First-principles data

Co2FeSi (Fm-3m), Cr substituting for Fe, 1 in 8; GGA-PBEsol; a 5.557 Å; mean dopant-site bond length (CN = 8) 2.439 Å; ΔV_atom/V_atom 0.365 %
rhombohedral MgO6V2Zr (R3, #146), Sn replacing vanadium (site 1 of 2), 1-in-8 replacement; r²SCAN; a 5.206 Å; unit-cell parameter c 13.96 Å; mean dopant-site bond length (CN = 6) 2.068 Å; ΔV_atom/V_atom 1.742 %